DFT results

According to r2SCAN, a (110)-oriented ThGeO$_{4}$ surface in I4$_{1}$/amd (terminated by 2 O, with ThGe beneath, from the bulk band edges) has an electron affinity of 3.07 eV. At the HSE06 level, a (103)-oriented Ge$_{4}$SeS$_{3}$ surface in Pm (terminated by S (out of GeSeS), with Ge, Ge, a half-occupied layer of S and GeSeS beneath, from the bulk band edges) shows an electron affinity of 3.95 eV. According to r2SCAN+U, a (11-20)-oriented Mn$_{2}$BaF$_{6}$ surface in P-31m (terminated by 2 F, with F beneath, from the bulk band edges) has an electron affinity of 2.17 eV. At the r2SCAN+rVV10 level, a (010)-oriented MgH$_{6}$S$_{4}$O$_{16}$ surface in P2$_{1}$/c (terminated by 2 H (out of H$_{2}$O), with O (out of H$_{2}$O) and O beneath, from the bulk band edges) shows an electron affinity of 1.45 eV. At the HSE06 level, a (203)-oriented Pb$_{2}$K$_{6}$O$_{5}$ surface in P-1 (terminated by Pb (out of PbO), with a half-occupied layer of K$_{12}$Pb$_{2}$O$_{8}$, O (out of PbO) and PbO beneath, from the bulk band edges) shows an electron affinity of 0.68 eV. According to r2SCAN+U, a (001)-oriented tetragonal spinel V$_{2}$MnO$_{4}$ surface in I4$_{1}$/a (terminated by a half-occupied layer of Mn, with 2 O beneath, from the bulk band edges) has an electron affinity of 2.76 eV. At the r2SCAN level, a (001)-oriented tetragonal LaOF surface in P4/nmm (terminated by a half-occupied layer of F, with La beneath, from the bulk band edges) shows an electron affinity of 1.89 eV. According to r2SCAN, a (010)-oriented CuYO$_{3}$ surface in Pbcm (YO$_{2}$-terminated, with Cu beneath, from the bulk band edges) has an electron affinity of 4.84 eV. According to r2SCAN+rVV10, the (001) surface of Mg2Cd2TeSe3 in C2 (ending in half a plane of Se over Cd, from the bulk band edges) has an electron affinity of 4.71 eV. According to r2SCAN+U, a (10-1)-oriented FeGa$_{2}$P$_{3}$O$_{12}$ surface in C2 (O-terminated, with O and GaPO$_{2}$ beneath, from the bulk band edges) has an electron affinity of 4.87 eV. At the r2SCAN+rVV10 level, the (001) surface of Cs3HgCl5 in Pnma (ending in Cl over Cs, from the bulk band edges) shows an electron affinity of 3.17 eV. According to HSE06, a (001)-oriented ZnBa$_{2}$Si$_{2}$O$_{7}$ surface in C2/c (terminated by a half-occupied layer of ZnO, with O beneath, from the bulk band edges) has an electron affinity of 1.85 eV. At the r2SCAN+rVV10 level, a (221)-oriented GaAgTeS surface in Cc (AgS-terminated, with AgGa$_{2}$Te$_{2}$S beneath, from the bulk band edges) shows an electron affinity of 4.35 eV. According to HSE06, a (101)-oriented Nb$_{2}$Bi$_{4}$O$_{11}$ surface in P-1 (terminated by 2 O (out of BiO$_{2}$), with Bi (out of BiO$_{2}$) and Bi beneath, from the bulk band edges) has an electron affinity of 2.70 eV. According to r2SCAN+U, a (110)-oriented HfFeSbO$_{6}$ surface in P4$_{2}$nm (terminated by 3 O, with Fe$_{2}$Hf$_{2}$Sb$_{2}$O$_{6}$ beneath, from the bulk band edges) has an electron affinity of 5.59 eV. According to HSE06, the (100) surface of Zn2Si2AsP3 in C2 (ending in half a plane of P over ZnSi, from the bulk band edges) has an electron affinity of 4.18 eV. At the r2SCAN+rVV10 level, a (11-20)-oriented C$_{8}$H$_{2}$Cu$_{2}$O$_{6}$ surface in R-3 (Cu-terminated, with O beneath, from the bulk band edges) shows an electron affinity of 4.75 eV. At the r2SCAN level, a (001)-oriented Zn$_{5}$SeS$_{4}$ surface in I-4m2 (terminated by a half-occupied layer of Zn, with S, Zn, S, Zn, S, Zn and S beneath, from the bulk band edges) shows an electron affinity of 3.29 eV. At the r2SCAN level, the (0 0 1) face of cesium yttrium diphosphate in P2₁/c, monoclinic (terminated by O over O and Cs, from the bulk band edges) shows an electron affinity of 1.43 eV. In the lab, AlAs (F-43m) shows an electron affinity of 3.5 eV (approximate value). At the HSE06 level, the (100) surface of zinc-blende AlAs in F-43m (ending in half a plane of Al over As, from the bulk band edges) shows an electron affinity of 3.60 eV. According to HSE06, the (101) surface of Sr3Al2As4 in C2/c (ending in Al over As, from the bulk band edges) has an electron affinity of 2.17 eV. At the HSE06 level, a (110)-oriented Zn$_{3}$HgS$_{4}$ surface in Pmn2$_{1}$ (S-terminated, with Zn and S beneath, from the bulk band edges) shows an electron affinity of 4.10 eV. At the HSE06 level, a (110)-oriented cubic YOF surface in F-43m (YOF-terminated, with YOF beneath, from the bulk band edges) shows an electron affinity of -0.92 eV. According to r2SCAN+rVV10, a (100)-oriented SnSr$_{2}$S$_{4}$ surface in Ama2 (terminated by a half-occupied layer of Sr, with S beneath, from the bulk band edges) has an electron affinity of 2.23 eV.